Computed values

[HISS] Si dangling bond (backed by one Ge, one O and one Si) with B in place of the Si near the interface of SiO2 on Si0.5Ge0.5(001) strained to Si, 0.7 Å from interface 2 on the Si0.5Ge0.5 side (remark: one site in one model; shallow levels aren't counted): stable charge state q for EF anywhere in the Si0.5Ge0.5 band gap = 0.00 e